Computed values

Within PET-OMAD-S (machine-learned potential), LiNbIrGa in F-43m is found to have a ΔHf of -0.53 eV per atom. Ag2Ga2STe3 in Pm (P1-type order, 50% pairs of dissimilar atoms) was studied in LDA (remark: doubtful: it includes the strain energy of another functional's geometry), where its ΔHf equals -0.13 eV per atom. Within optB86b-vdW, PdNiCuSn in Pmmm is found to have a ΔHf of -0.24 eV per atom. Within r2SCAN, In3AlP2As2 in P3m1 is found to have a ΔHf of -0.42 eV per atom.